DFT results

Calculations on tetragonal TaRu₄Al₃ (space group P4/mmm, #123) with r²SCAN yield a bulk modulus of 239 GPa.
Calculations on tetragonal Ni₄Be₂Zn (space group I4mm, #107) with GGA-PBEsol yield a bulk modulus of 196 GPa.
With r²SCAN, we obtain for Nb₂CS MAX phase a bulk modulus of 197 GPa.
Calculations on ZnSbP (space group P41) with r²SCAN yield a bulk modulus of 56 GPa.